DFT results

Calculations on Ti$_{2}$Se$_{3}$ (titanium selenide) (R-3, rhombohedral) with r²SCAN yield a magnetisation μ$_{0M}$ of 0.092 T and a spin polarization at E$_{F}$ of 7 %.

Calculations on Rb$_{4}$Pa$_{3}$NpS$_{12}$ (rubidium protactinium neptunium sulfide) (Im-3m, cubic) with r2SCAN+rVV10 yield a magnetisation μ$_{0M}$ of 0.020 T.

Calculations on intermetallic TiFeRhPt (I-4m2, tetragonal) with r²SCAN yield a magnetisation μ$_{0M}$ of 0.63 T and a spin polarization at E$_{F}$ of -48 %.

Calculations on Co$_{8}$N (cobalt nitride) (Fm-3m, cubic) with r²SCAN yield a magnetisation μ$_{0M}$ of 1.70 T and a spin polarization at E$_{F}$ of -68 %.

Calculations on CeFeGe$_{3}$ (cerium iron germanide) (I4mm, tetragonal) with r²SCAN yield a magnetisation μ$_{0M}$ of 0.013 T and a spin polarization at E$_{F}$ of -34 %.

With r²SCAN, we obtain for Eu2H3Cl (P-3m1) a magnetisation μ$_{0M}$ of 1.73 T.

Calculations on CsNaV$_{2}$Cl$_{8}$ (cesium sodium vanadium chloride) (R-3, rhombohedral) with r2SCAN+U+rVV10 yield a magnetisation μ$_{0M}$ of 0.14 T.

Calculations on K$_{2}$TlMnI$_{6}$ (potassium thallium manganese iodide) (P1, triclinic) with r2SCAN+U+rVV10 yield a magnetisation μ$_{0M}$ of 0.12 T and a spin polarization at E$_{F}$ of -19 %.